Calculated properties

- amorphous SiO2 presenting 1.4 free OH per nm², reaction Si* + Htfac(g) → Si(tfac)* + H* (on O) (tfac = trifluoroacetylacetonate) at a top Si atom (originally bonded to 4 O), lateral cell area of 1.45 nm²: rev-vdW-DF2//r2SCAN+rVV10 (remark: not checked against measurements; one patch of a glass that a learned potential made; the site is in a strained three-membered ring; the surface is metastable, as it has a lower form) reaction energy for uptake of the ligand -1.37 eV
- decomposition of surface-bound RuOF4 to surface-bound RuOF3 and F on Ru(0001) with 7.9 coadsorbed CO per nm², simulation cell of 1.02 nm² in the surface plane: RPBE//rev-vdW-DF2 activation energy from the adsorbed reactant 0.37 eV, transition-state energy referenced to the vapor-phase reactant -0.72 eV, transition-state energy relative to that on the clean surface, both referenced to the gas phase 2.13 eV
- reaction Ir(cod)(Cp)* → Ir(cyclo[CCHCHCHCH])(cod)* + H* on Ir(211) precovered with 7.7 NH per nm², 1.82 nm² cell, cod: 1,5-cyclooctadiene: r2SCAN+rVV10//rev-vdW-DF2 (remark: the same calculation in rev-vdW-DF2 missed its lab check on clean surfaces' barriers; any barrier to entering the layer is left out) transition-state energy referenced to the vapor-phase reactant -0.56 eV
- SiHF3 adsorbed on Co/Si-terminated CoSi2(110): RPBE//rev-vdW-DF2 (remark: the same calculation in rev-vdW-DF2 missed its lab check) adsorption energy E_ads (negative = bound) 0.07 eV, ΔE_f (vs. HF(g), SiH4(g), H2(g)) -3.45 eV
- reaction RhCp(CO)2(g) + 11/12 O3(g) → Rh(s) + 3/4 CpH(g) + 5/4 CO2(g) + 2 CO(g) + 1/4 H2O(g): r2SCAN+rVV10//rev-vdW-DF2 (remark: this method missed its lab check, putting depositions too far uphill) ΔE_rxn (electronic) -5.81 eV, thermodynamic driving force as ΔG of reaction at 200 °C, each gas at 1 bar -7.42 eV, thermodynamic driving force as ΔG of reaction at 300 °C, each gas at 1 bar -7.74 eV, thermodynamic driving force as ΔG of reaction at 400 °C, each gas at 1 bar -8.06 eV
- amorphous phase of In-Ga-Zn-O with 2:1:3 cation stoichiometry, O atom (bonded to 2 In and 2 Zn; 3.66 Å from the defect) at an O vacancy (charge +2; the missing O was bonded to 3 In and 1 Ga; nearest metals In at 2.2 Å, In at 2.3 Å, In at 2.5 Å, Ga at 2.6 Å and Ga at 3.1 Å): LAK on r2SCAN geometries (remark: such values missed their lab check; a learned potential made the glass; the sign means little, as η is near 1) C_Q(¹⁷O) -2.81 MHz
- Al- and H-doped o-HfO2 (Pca2₁), Al on 3.12% of cation sites and H on 1.56% of anion sites, zero stress, single Hf31AlO63H SQS, homogeneous polarization switching via Pbcm, O ions crossing the cation planes: DFT-LDA (remark: the same calculation in r2SCAN+rVV10 missed its lab check; real films switch at far lower fields) intrinsic E_c from the steepest slope of the path (forward) 19.4 MV/cm, ideal coercive field from the steepest point of the switching energy profile, backward 16.0 MV/cm
- A-lanthanum sesquioxide, Sr on the La site (SrLa), net magnetization 1 μB (q = 0), 0 μB (q = -1): DD-r2SCAN (remark: the same atoms are lower as another defect; the host also self-traps holes; from an extrapolated curve; such barriers missed their lab check, and real ones can be far lower) height of the crossing point above the initial-state minimum in the configuration coordinate diagram, hole capture at q = -1 0.00 eV, non-radiative hole-capture barrier by Marcus theory, starting from charge state -1 0.00 eV
- H2O2 adsorbed on bare bixbyite Y2O3(111), coverage 0.52 per nm², intact: RPBE-D3//r2SCAN+rVV10 (remark: at best metastable, as a reacted form is lower in r2SCAN+rVV10) adsorption energy (negative if bound) -1.11 eV
- aqueous cleavage of the Si-O bond of Si(OH)2-O in the ring Si(OH)2O(SiH2O)3 (a cluster model of SiO2) by two HF, extra explicit H2O: 3, etchant: 1 mol/L, preassociated, mechanism: associative: ωB97M-V/C-PCM//B3LYP-D4 (remark: this method missed its lab check) relative Gibbs energy of the pre-reactive complex (25 °C, separated reactants as zero) 36.3 kJ mol⁻¹, relative Gibbs energy of TS1 (Si-F formation, 25 °C, separated reactants taken as zero) 60.4 kJ mol⁻¹, free energy of intermediate 1 (adduct) at 25 °C with respect to the separated reactants 57.7 kJ mol⁻¹, ΔG(IM2) relative to isolated reactants (adduct, T = 25 °C) 22.6 kJ mol⁻¹, TS3 free energy relative to infinitely separated reactants (Si–O scission with 4 H transfers, T = 25 °C) 63.4 kJ mol⁻¹, relative free energy of the product complex (PC) at 25 °C, with the sum of the isolated reactants set to zero 12.1 kJ mol⁻¹
- In-Zn-O in the amorphous phase (In:Zn at. ratio 5:1), O atom (of a hydroxyl; neighbours Zn at 1.97 Å (which has 3 O), In at 2.13 Å (6 O), In at 2.36 Å (6 O); H at 1.048 Å; 1.05 Å from the defect) at interstitial H (charge -1; as a hydroxyl; nearest metals Zn at 2.4 Å, In at 2.6 Å, In at 2.6 Å, In at 2.7 Å and In at 2.9 Å): r²SCAN (remark: such values missed their lab check; a learned potential made the glass; metals trap two of the electrons, and in HSE06 such forms are almost never as stable as charge +1; includes a lasting rearrangement of the glass; the sign means little, as η is near 1) C_Q(¹⁷O) 1.64 MHz, asymmetry parameter of the nuclear quadrupole interaction 0.72
- shorted capacitor of tetragonal (P4mm) PbTiO3 (001) on SrO-ended SrRuO3(001) and under SrO-ended SrMoO3(001), 17 cation planes thick, ending in TiO2, cubic perovskite SrRuO3 and cubic perovskite SrMoO3 strained to fit the film, abrupt single-domain model, polarized away from the top interface: LDA on r2SCAN+rVV10 geometries (remark: the same calculation in HSE06 missed its lab check; carriers spilled into the film in r2SCAN+rVV10, so barriers and fields reflect a pinned band edge, not the interface) Φ_n (P pointing away from the interface) 0.59 eV, Schottky barrier for electrons Φ_Bn (P toward the contact) -0.37 eV, hole barrier height for polarization directed away from the interface 0.99 eV, hole Schottky barrier height with polarization pointing toward the interface 1.95 eV